{"formula": "VCr2Ga", "sg": "Ama2", "xc": "r2SCAN", "shortest V–Cr bond length [Å]": 2.39, "Cr–Cr nearest-neighbor distance [Å]": 2.42, "shortest V–Ga bond length [Å]": 2.66}
{"formula": "Sr3Si4", "sg": "P4_2/mnm", "xc": "r2SCAN", "Si–Si nearest-neighbor distance [Å]": 2.41, "shortest Sr–Si bond length [Å]": 3.09}
{"formula": "TiWAs2", "sg": "Imm2", "xc": "r2SCAN", "shortest W–As bond length [Å]": 2.54, "shortest Ti–As bond length [Å]": 2.55}
{"formula": "Rb3Li2CuF9", "sg": "P-3m1", "xc": "r2SCAN", "shortest Cu–F bond length [Å]": 1.85, "shortest Li–F bond length [Å]": 1.85, "shortest Rb–F bond length [Å]": 2.91}
{"formula": "CoP2O7", "sg": "P-1", "xc": "r2SCAN+U", "shortest P–O bond length [Å]": 1.50, "shortest Co–O bond length [Å]": 1.88}
{"formula": "ScTi2AuN", "sg": "P4/mmm", "xc": "r2SCAN", "shortest Ti–N bond length [Å]": 2.06, "shortest Sc–N bond length [Å]": 2.18, "shortest Sc–Au bond length [Å]": 2.92}
{"formula": "La3Rh2Ir", "sg": "C2/m", "xc": "r2SCAN", "Rh–Rh nearest-neighbor distance [Å]": 2.92, "shortest La–Ir bond length [Å]": 2.94, "shortest La–Rh bond length [Å]": 2.94}
{"formula": "Au3Ge", "sg": "I4/mmm", "xc": "r2SCAN", "Au–Au nearest-neighbor distance [Å]": 2.91, "shortest Au–Ge bond length [Å]": 2.91}